Computed values

Compound; Symmetry; Theory; Result
Li3Cr3VO8; C2/m; PBE+U; largest local spin magnetic moment μ_spin 2.920 μ_B
InAlN2; Pna21; PBE; total energy with respect to the Pmc21 structure -22.51 meV atom⁻¹